{"compound": "Au4TeSe5", "space_group": "I4/m", "method": "r2SCAN", "remark": "doubtful", "optical reflectivity at a wavelength of 589 nm [%]": 76.98, "Im(ñ) at 589 nm": 4.913, "refractive index at 193 nm": 0.788}
{"compound": "MgHg3S2Se2", "space_group": "R3m, No. 160", "method": "PBEsol", "optical reflectivity at a wavelength of 589 nm [%]": 27.70, "refractive index at 589 nm": 3.027, "Im(ñ) at 589 nm": 0.728, "refractive index at 193 nm": 2.139, "Im(ñ) at 193 nm": 1.681}
{"compound": "IrAlO4", "space_group": "I41md", "system": "at 2.5 GPa", "method": "PBEsol", "optical reflectivity at a wavelength of 589 nm [%]": 24.77, "refractive index at 589 nm": 2.264, "Im(ñ) at 589 nm": 1.176, "refractive index at 193 nm": 2.450, "Im(ñ) at 193 nm": 0.968}
{"compound": "TaCo2Al5", "space_group": "I4/mmm, No. 139", "system": "P = 1.5 GPa", "method": "r2SCAN", "optical reflectivity at a wavelength of 589 nm [%]": 53.95, "refractive index at 589 nm": 3.830, "Im(ñ) at 589 nm": 3.153, "refractive index at 193 nm": 1.748, "Im(ñ) at 193 nm": 2.675}
{"compound": "ZnO2", "space_group": "Pa-3", "system": "+3% uniaxial strain along [110], other dimensions held", "method": "PBEsol", "optical reflectivity at a wavelength of 589 nm [%]": 14.27, "refractive index at 589 nm": 2.214, "Im(ñ) at 589 nm": 0.001, "refractive index at 193 nm": 2.176, "Im(ñ) at 193 nm": 0.548}
{"compound": "zirconium disilicide (ZrSi2)", "space_group": "Cmcm, No. 63", "system": "+0.75% strain applied along the [100] axis", "observed": "unstrained ZrSi2 (Cmcm): refractive index 3.544", "method": "PBEsol", "optical reflectivity at a wavelength of 589 nm [%]": 53.88, "refractive index at 589 nm": 4.446, "Im(ñ) at 589 nm": 2.983, "refractive index at 193 nm": 1.524, "Im(ñ) at 193 nm": 3.038}
{"compound": "post-perovskite magnesium metasilicate", "system": "(001) plane strained biaxially by -2%", "observed": "unstrained MgSiO3 (clinoenstatite, P21/c): refractive index 1.654 (at 589 nm)", "method": "SCAN+rVV10", "optical reflectivity at a wavelength of 589 nm [%]": 7.538, "refractive index at 589 nm": 1.757, "Im(ñ) at 589 nm": 0.000, "refractive index at 193 nm": 1.950, "Im(ñ) at 193 nm": 0.010}
{"compound": "MgAl2GeO6", "space_group": "P-3m1, No. 164", "method": "rev-vdW-DF2", "optical reflectivity at a wavelength of 589 nm [%]": 9.216, "refractive index at 589 nm": 1.869, "Im(ñ) at 589 nm": 0.058, "refractive index at 193 nm": 2.067, "Im(ñ) at 193 nm": 0.286}
{"compound": "GaP5", "space_group": "Cc, No. 9", "system": "P = 6 GPa", "method": "SOGGA", "optical reflectivity at a wavelength of 589 nm [%]": 56.58, "refractive index at 589 nm": 4.890, "Im(ñ) at 589 nm": 3.217, "refractive index at 193 nm": 1.137, "Im(ñ) at 193 nm": 2.868}
{"compound": "cubic TiS2", "space_group": "Fd-3m", "observed": "TiS2 (P-3m1): refractive index 3.79 (at 589 nm, only one index listed)", "method": "PBEsol", "optical reflectivity at a wavelength of 589 nm [%]": 37.65, "refractive index at 589 nm": 2.220, "Im(ñ) at 589 nm": 1.968, "refractive index at 193 nm": 1.106, "Im(ñ) at 193 nm": 1.824}
{"compound": "B2 NiTi", "system": "P = 16 GPa", "method": "PBEsol", "optical reflectivity at a wavelength of 589 nm [%]": 28.42, "Im(ñ) at 589 nm": 1.451, "refractive index at 193 nm": 0.753, "Im(ñ) at 193 nm": 2.226}
{"compound": "PtCu3", "space_group": "Pmm2, No. 25", "system": "-1% strain applied along the [010] axis", "method": "TASK", "optical reflectivity at a wavelength of 589 nm [%]": 61.62, "refractive index at 589 nm": 2.509, "Im(ñ) at 589 nm": 3.720, "refractive index at 193 nm": 1.402, "Im(ñ) at 193 nm": 1.706}